Computed values

Formula, Symmetry, Case, Theory, Remark, Surface energy σ [J/m^2]
hexagonal MoSiC2, P63mc, "(11-20) surface, 6.2 Å thick film", PET-MAD-S 1.6 (machine-learned potential), -, 1.96
vacancy-ordered double perovskite Rb2SnBr6, Fm-3m, "(111) surface, 19.1 Å thick film", PBE, -, 0.05
trigonal LuCoTeSe, P3m1, "(11-20) surface, 7.5 Å thick film", LDA, -, 1.05
orthorhombic VWGe2Si2, Cmmm, "(010) surface, 16.1 Å thick film", PET-OMat-S (machine-learned potential), -, 1.59
hexagonal Li3Bi, P63/mmc, "(0001) surface, 8.5 Å thick film", PBE+D3(BJ), doubtful: it includes the strain energy of another functional's geometry, 0.58
orthorhombic ZnBi, Pbca, "(001) surface, 8.2 Å thick film", PET-OMat-S (machine-learned potential), -, 0.12
tetragonal KInTe2, I4/mcm, "(101) surface, 5.5 Å thick film", PBEsol, -, 0.17
orthorhombic LaSO, Cmce, "(110) surface, 8.2 Å thick film", SevenNet-0 (machine-learned potential), -, 0.73